r2SCAN run on BaZnO₂ (barium zincate) (P3₁21, no. 152), (01-12) slab finished: ionization potential (semilocal DFT) = 5.07 eV, electron affinity χ from a semilocal functional = 2.22 eV
r2SCAN+rVV10 run on TiO₃H₄F₂ (P-1, no. 2), (001) slab finished: ionization potential (semilocal DFT) = 9.37 eV, electron affinity χ from a semilocal functional = 6.18 eV
r2SCAN+rVV10 run on CsSi (cesium monosilicide) (I4₁/acd, no. 142), (112) slab finished: ionization potential (semilocal DFT) = 2.10 eV, electron affinity χ from a semilocal functional = 0.76 eV
r2SCAN run on Bi₆MgO₄(PO₄)₄ (P-1, no. 2), (-111) slab, against: InP (remark: the crystal distorts in a learned potential) finished: ionization potential (semilocal DFT) = 6.55 eV, electron affinity χ from a semilocal functional = 2.54 eV
r2SCAN+rVV10 run on LiGeSeS (P2₁/c, no. 14), (100) slab, atoms: as cut finished: ionization potential (semilocal DFT) = 4.52 eV, electron affinity χ from a semilocal functional = 2.52 eV
r2SCAN+rVV10 run on Ti₃TaVO₁₁ (P2₁/m, no. 11), (001) slab finished: ionization potential (semilocal DFT) = 9.04 eV, electron affinity χ from a semilocal functional = 7.95 eV
r2SCAN+rVV10 run on K3Mn2H2Cl5 (Immm), (001) surface, against: CdTe finished: ionization potential (semilocal DFT) = 3.94 eV, electron affinity χ from a semilocal functional = 1.17 eV
r2SCAN run on Y₃ScO₆ (R-3, no. 148), (21-34) slab (remark: about 0.3 eV less on a face of like energy) finished: ionization potential (semilocal DFT) = 5.54 eV, electron affinity χ from a semilocal functional = 0.34 eV
r2SCAN+rVV10 run on BeNiF₆ (R-3, no. 148), (0001) slab (remark: a learned potential puts a cut that couldn't be used 0.18 J/m² lower) finished: ionization potential (semilocal DFT) = 10.75 eV, electron affinity χ from a semilocal functional = 9.02 eV
r2SCAN+rVV10 run on CuAlSeS (I2₁2₁2₁, no. 24), (011) slab, against: water (remark: from the mean of two faces 0.5 eV apart) finished: ionization potential (semilocal DFT) = 5.52 eV, electron affinity χ from a semilocal functional = 3.70 eV
r2SCAN+rVV10 run on Cs₃InI₄ (Im-3m, no. 229), (110) slab, against: Si (remark: about 0.9 eV more on a face of like energy; the crystal distorts in a learned potential) finished: ionization potential (semilocal DFT) = 4.89 eV, electron affinity χ from a semilocal functional = 2.04 eV
r2SCAN run on Tb₂GaAlO₆ (P2₁/c, no. 14), (010) slab, against: SiC (remark: about 0.5 eV less on a face of like energy; 4f levels left out) finished: ionization potential (semilocal DFT) = 7.05 eV, electron affinity χ from a semilocal functional = 1.17 eV
r2SCAN+rVV10 run on MnO₂ (manganese dioxide) (Pnma, no. 62), (301) slab finished: ionization potential (semilocal DFT) = 7.46 eV, electron affinity χ from a semilocal functional = 6.66 eV; vs observed: MnO2 (β, P42/mnm): electron affinity 5.29 eV (pyrolytic, n-type, high vacuum after heat treatment)
r2SCAN run on RbLiO (Pnma, no. 62), (001) slab finished: ionization potential (semilocal DFT) = 1.96 eV, electron affinity χ from a semilocal functional = -1.00 eV
r2SCAN run on K₂MgO₂ (Ibam, no. 72), (010) slab finished: ionization potential (semilocal DFT) = 2.96 eV, electron affinity χ from a semilocal functional = -0.44 eV
r2SCAN+rVV10 run on LiCuSiS₃ (P2₁, no. 4), (100) slab, against: water finished: ionization potential (semilocal DFT) = 5.12 eV, electron affinity χ from a semilocal functional = 2.95 eV
r2SCAN+rVV10 run on Na₇AsS₂ (Cmcm, no. 63), (131) slab finished: ionization potential (semilocal DFT) = 2.78 eV, electron affinity χ from a semilocal functional = 1.19 eV
r2SCAN+rVV10 run on cubic perovskite cesium magnesium chloride, (100) slab (remark: from the mean of two faces 1.8 eV apart; about 1.2 eV more on a face of like energy) finished: ionization potential (semilocal DFT) = 6.84 eV, electron affinity χ from a semilocal functional = 1.79 eV
r2SCAN+rVV10 run on TiWO₅ (C2/m, no. 12), (100) slab finished: ionization potential (semilocal DFT) = 9.17 eV, electron affinity χ from a semilocal functional = 7.12 eV
r2SCAN+rVV10 run on ScVO₄ (scandium vanadate) (Cmcm, no. 63), (010) slab (remark: about 0.7 eV less on a face of like energy) finished: ionization potential (semilocal DFT) = 8.87 eV, electron affinity χ from a semilocal functional = 5.43 eV
r2SCAN run on M-type gadolinium tantalate, (110) slab, against: SiC finished: ionization potential (semilocal DFT) = 5.54 eV, electron affinity χ from a semilocal functional = 0.97 eV
r2SCAN+rVV10 run on Hg(HF)(OH)F (P2₁, no. 4), (001) slab finished: ionization potential (semilocal DFT) = 7.08 eV, electron affinity χ from a semilocal functional = 4.89 eV
r2SCAN+rVV10 run on RbKCuP (Pbcm, no. 57), (100) slab finished: ionization potential (semilocal DFT) = 1.26 eV, electron affinity χ from a semilocal functional = -0.07 eV
r2SCAN+rVV10 run on ZnSbO₃F (Pca2₁, no. 29), (010) slab finished: ionization potential (semilocal DFT) = 8.66 eV, electron affinity χ from a semilocal functional = 7.62 eV
r2SCAN+rVV10 run on Ba₂(PO₄)I (P2₁/c, no. 14), (100) slab, atoms: as cut finished: ionization potential (semilocal DFT) = 8.01 eV, electron affinity χ from a semilocal functional = 3.08 eV
r2SCAN+rVV10 run on LiCdGaS₃ (Pnnm, no. 58), (010) slab finished: ionization potential (semilocal DFT) = 6.63 eV, electron affinity χ from a semilocal functional = 4.98 eV
r2SCAN+rVV10 run on GaAsO₄ (gallium arsenate) (P2/c, no. 13), (101) slab, atoms: as cut finished: ionization potential (semilocal DFT) = 8.85 eV, electron affinity χ from a semilocal functional = 4.86 eV
r2SCAN+rVV10 run on Ba₃Ge₂H₂O₆ (R-3m, no. 166), (01-15) slab (remark: the crystal distorts in a learned potential) finished: ionization potential (semilocal DFT) = 5.64 eV, electron affinity χ from a semilocal functional = 1.02 eV
r2SCAN+rVV10 run on BaTiN₂ (Pbca, no. 61), (010) slab finished: ionization potential (semilocal DFT) = 1.89 eV, electron affinity χ from a semilocal functional = 0.01 eV
r2SCAN+rVV10 run on FeZrTe (F-43m), (110) surface, atoms: as cut finished: ionization potential (semilocal DFT) = 3.97 eV, electron affinity χ from a semilocal functional = 2.61 eV
r2SCAN+rVV10 run on Ge₉Se₁₆F₄ (I-4, no. 82), (001) slab finished: ionization potential (semilocal DFT) = 7.43 eV, electron affinity χ from a semilocal functional = 5.46 eV
r2SCAN+rVV10 run on defect chalcopyrite zinc indium telluride, (110) slab finished: ionization potential (semilocal DFT) = 6.06 eV, electron affinity χ from a semilocal functional = 4.69 eV